DFT results

With r2SCAN+rVV10 with HSE06 band edges, we obtain for I41/a BaMoO4(001) on F-43m CdS(100) a valence offset (film less substrate) of -2.30 eV and a conduction offset (film less substrate) of 1.11 eV.

With HSE06 with spin–orbit coupling, we obtain for the GaAsSb (56.25% Sb)/InAlAs (25% In) interface, (001) orientation, at the in-plane lattice constant of In₀.₃₁₂₅Ga₀.₆₈₇₅As an electron barrier from the first layer into the second of 0.178 eV, a hole barrier from the first layer into the second of 0.975 eV, a theoretical first layer's gap of 0.752 eV and a theoretical second layer's gap of 1.91 eV.

Calculations on I41/a BaWO4(001) on Fd-3m Ge(100) with r2SCAN+rVV10 with HSE06 band edges yield a valence offset (film less substrate) of -4.80 eV and a conduction offset (film less substrate) of 0.740 eV.

With r2SCAN+rVV10, we obtain for a tetragonal ZnF₂ (100)/cubic Cu₃NbSe₄ (110) junction a work of separation of 0.584 J/m², a shortest distance across of 1.91 Å and an interface dipole of 0.506 eV.

With r2SCAN+rVV10, we obtain for a cubic Pt (110)/orthorhombic CsPbBr₃ (010) junction a shortest distance across of 2.51 Å and an interface dipole of 0.123 eV.

With r2SCAN+rVV10, we obtain for a hexagonal Zr₂InN (0001)/trigonal CaO₂H₂ (0001) junction (remark: this method failed a lab check: work of separation) a work of separation of 0.656 J/m².

Calculations on a hexagonal YSi₂ (10-11)/hexagonal AlN (11-20) junction with r2SCAN+rVV10 yield a shortest distance across of 1.82 Å and an interface dipole of 0.516 eV.

With DFT (r2SCAN), we obtain for Al3 Ni1 Rh2 Y3 in P-62m (partner: Mg(0001)) a work of adhesion to Mg(0001) by r2SCAN of 1.71 J/m².

With HSE06 with spin–orbit coupling, we obtain for the InAsSb (6.25% Sb)/GaAsSb (87.5% Sb) interface, (001) orientation, at the in-plane lattice constant of InAs an electron barrier from the first layer into the second of 0.729 eV, a hole barrier from the first layer into the second of -0.454 eV, a theoretical first layer's gap of 0.212 eV and a theoretical second layer's gap of 0.487 eV.

Calculations on a cubic Si (111)/cubic BeS (110) junction with r2SCAN+rVV10 yield a shortest distance across of 2.23 Å.

With r2SCAN+rVV10, we obtain for a cubic NaCl (100)/tetragonal AgIn₅Se₈ (001) junction, lattice match 2 a work of separation of 0.235 J/m², a shortest distance across of 2.78 Å and an interface dipole of -0.312 eV.

With r2SCAN+rVV10, we obtain for a hexagonal Cr₂AlC (10-10)/cubic LiZnP (110) junction (remark: this method failed a lab check: work of separation) a work of separation of 1.50 J/m².

With r2SCAN+rVV10 with HSE06 band edges, we obtain for Fm-3m BaF2(110) on Fm-3m SrS(100) a valence offset (film less substrate) of -4.84 eV and a conduction offset (film less substrate) of 0.576 eV.

Calculations on the InGaAs (50% In)/In₀.₉₃₇₅Ga₀.₀₆₂₅As₀.₃₁₂₅P₀.₆₈₇₅ interface, (001) orientation, at the in-plane lattice constant of InP with HSE06 with spin–orbit coupling yield an electron barrier from the first layer into the second of 0.140 eV, a hole barrier from the first layer into the second of 0.246 eV, a theoretical first layer's gap of 0.652 eV and a theoretical second layer's gap of 1.04 eV.

With r2SCAN+rVV10 with HSE06 band edges, we obtain for the trigonal SrSb₂O₆ (11-20)/hexagonal MoS₂ (0001) interface a valence offset (film less substrate) of -2.90 eV and a conduction offset (film less substrate) of 0.506 eV.

Calculations on the PtS₂/HfSe₂ vdW heterojunction with r2SCAN+rVV10 with HSE06 band edges (remark: this method failed a lab check: barrier for holes) yield a hole barrier from the lower sheet into the upper of 1.00 eV.

With r2SCAN+rVV10, we obtain for Pnma SrSnO3(010) on Fd-3m C(100) a shortest distance across of 1.23 Å.

Calculations on the trigonal MgCl₂ (0001)/tetragonal InGaP₂ (100) [zincblende (110)] interface with r2SCAN+rVV10 with HSE06 band edges yield a valence offset (film less substrate) of -3.66 eV and a conduction offset (film less substrate) of 1.56 eV.

With r2SCAN+rVV10 with HSE06 band edges, we obtain for cubic K (110)/hexagonal BeO (11-20) (remark: this method failed a lab check: a barrier's change between two metals on one substrate) an electron barrier of 2.97 eV and a hole barrier of 6.62 eV.

Calculations on the (001) Al1 Os2 Ta5 Zr4 surface in Amm2 with DFT (r2SCAN) yield a surface energy of 2.27 J/m2.

Calculations on the tetragonal CdZnTe₂ (100) [zincblende (110)]/orthorhombic Sr₂Nb₂O₇ (010) interface with r2SCAN+rVV10 with HSE06 band edges yield a valence offset (film less substrate) of 2.60 eV and a conduction offset (film less substrate) of 0.0747 eV.

Calculations on the tetragonal NaMgAs (001)/cubic GaAs (110) interface with r2SCAN+rVV10 with HSE06 band edges yield a valence offset (film less substrate) of 0.976 eV and a conduction offset (film less substrate) of 1.43 eV.

Calculations on a cubic Au (111)/SnSe (100) (Pnma) junction with r2SCAN+rVV10 (remark: this method failed a lab check: work of separation) yield a work of separation of 0.913 J/m².

Calculations on I4/mcm W5Si3(110) on Pnma Pt3Ge2(100) with r2SCAN+rVV10 yield a work of separation of 4.30 J/m², a shortest distance across of 2.33 Å and a contact potential of -0.393 eV.

Calculations on a rhombohedral Al₂O₃ (01-12)/orthorhombic FeSe₂ (010) junction with r2SCAN+rVV10 yield a work of separation of 0.841 J/m², a shortest distance across of 2.52 Å and an interface dipole of -0.110 eV.

With vdW-DF-cx, we obtain for Mg2TaN2 in P-3m1 a density of 6.86 g/cm³, an energy above competing phases of 151 meV/atom and a states at Fermi level of 0.31 per eV per atom.

Calculations on amorphous B2Si2O7 on GaN with DFT (r2SCAN) (remark: a learned potential made the glass) yield an insulator density of 1.89 g/cm³ and an insulator's optical permittivity of 2.02.

Calculations on the rhombohedral Ga₂O₃ (01-12)/rhombohedral TeO₃ (01-12) interface, lattice match 2 with r2SCAN+rVV10 with HSE06 band edges yield a valence offset (film less substrate) of 0.856 eV and a conduction offset (film less substrate) of 2.34 eV.

Calculations on the cubic InP (110)/orthorhombic CaPtO₃ (110) interface with r2SCAN+rVV10 with HSE06 band edges yield a valence offset (film less substrate) of -0.307 eV and a conduction offset (film less substrate) of -2.03 eV.

With HSE06 with spin–orbit coupling, we obtain for In0.375Ga0.625Sb/In0.3125Al0.4375Ga0.25Sb on In0.125Al0.875Sb(001) an electron barrier from the first layer into the second of 0.461 eV, a hole barrier from the first layer into the second of 0.207 eV, a theoretical first layer's gap of 0.283 eV and a theoretical second layer's gap of 0.951 eV.

With DFT (r2SCAN), we obtain for Co1 Hf6 Sb2 in P-62m a shear modulus of 79 GPa and a Young's modulus of 197 GPa.

With DFT (r2SCAN), we obtain for Ga5 Mn2 in P4/mbm an energy of formation of -0.15 eV/atom.